Calculated properties

Crystal  Symmetry  System  Method  Remark  Defect formation energy with EF halfway between the VBM and CBM [eV]
NaLi3SiO4  No. 88  O vacancy (V_O), Wyckoff position 16f (0.1, 0.41, 0.45), at the chemical potential limit most favorable to the defect  r2SCAN with HSE06 band edges  further charges may be stable  0.33
LuNbO4  P2/c  Co on Nb's site, in the growth that favours it most  r2SCAN with HSE06 band edges  further charges may be stable  1.62
Ca3Al2N4  C2/c  O on N's site, site 8f at 0.16 0.07 0.58, in the growth that favours it most  r2SCAN with HSE06 band edges  -  0.67
ZnTa2O6  Pbcn  Mn on Zn's site, in the growth that favours it most  r2SCAN with HSE06 band edges  -  -0.16
Ba2Nb2O7  No. 36  W on the Nb site (W_Nb), 4a site, fractional coordinates 0, 0.34, 0.45, growth limit where the defect forms most readily  r2SCAN with HSE06 band edges  further charges may be stable  -0.96
CrVO4-type InPO4  Cmcm  interstitial In, in the growth that favours it most  r2SCAN with HSE06 band edges  further charges may be stable  0.58
Sr3Al3Ge2SbO14  No. 150  Mn on the Sb site (Mn_Sb), in the growth environment that most promotes this defect  r2SCAN with HSE06 band edges  further charges may be stable  0.59
quartz-type gallium phosphate  -  Mg on the Ga site (Mg_Ga), in the growth environment that most promotes this defect  r2SCAN with HSE06 band edges  further charges may be stable  0.75
CdSnF6  No. 148  Nb on the Sn site (Nb_Sn), in the growth environment that most promotes this defect  r2SCAN with HSE06 band edges  further charges may be stable  -1.53
ZnWN2  No. 194  Nb on the W site (Nb_W), Δμ from equilibrium with the host's decomposition products  r2SCAN with HSE06 band edges  -  -0.09
2H-tungsten diselenide  -  B interstitial (B_i), in the growth environment that most promotes this defect  r2SCAN+rVV10 with HSE06 band edges  further charges may be stable  3.16
Al3O3N  No. 166  O-on-N antisite (O_N), in the growth environment that most promotes this defect  r2SCAN with HSE06 band edges  -  -0.90
BaAg2MgV2O8  No. 147  La on the Ba site (La_Ba), Δμ from equilibrium with the host's decomposition products  r2SCAN with HSE06 band edges  further charges may be stable  1.38
Ba7Zr(BO3)6  No. 148  Ba-on-Zr antisite (Ba_Zr), in the growth environment that most promotes this defect  r2SCAN with HSE06 band edges  further charges may be stable  -1.17
BaCa5Te6  No. 12  Mn on the Ca site (Mn_Ca), 2d position, fractional coordinates 0, 0.5, 0.5, optimal growth conditions for forming this defect  r2SCAN+rVV10 with HSE06 band edges  -  0.60
BaMo3O10  P21/c  interstitial Mo, in the growth that favours it most  r2SCAN with HSE06 band edges  -  -0.55
zinc oxide (ZnO)  -  Mn on the Zn site (Mn_Zn), in the growth environment that most promotes this defect  r2SCAN with HSE06 band edges  -  -0.04
orthorhombic scandium tungstate  -  F on the O site (F_O), 8d (0.17, 0.36, 0.2), at the defect's most favourable chemical potentials  r2SCAN with HSE06 band edges  -  0.62
Ba2Sn3O8  No. 12  interstitial Ba (Ba_i), in the growth environment that most promotes this defect  r2SCAN with HSE06 band edges  further charges may be stable  2.01
M-yttrium tantalate  -  Ta-on-Y antisite (Ta_Y), in the growth environment that most promotes this defect  r2SCAN with HSE06 band edges  -  -1.05
Tb3WO6(BO3)  No. 173  interstitial W (W_i), in the growth environment that most promotes this defect  r2SCAN with HSE06 band edges  further charges may be stable  1.20
cadmium arsenate (Cd3(AsO4)2)  No. 14  Cl on the O site (Cl_O), 4e site, x = 0.12, y = 0.56, z = 0.11, in the growth limit that most favours the defect  r2SCAN with HSE06 band edges  -  0.67
α-titanium nitride bromide  No. 59  S on the N site (S_N), Δμ from equilibrium with the host's decomposition products  r2SCAN+rVV10 with HSE06 band edges  further charges may be stable  0.35
Hg2(AsO4)F  No. 15  Cl on the O site (Cl_O), 8f site at (0.14, 0.3, 0.36), in equilibrium with the host's decomposition products  r2SCAN with HSE06 band edges  -  0.89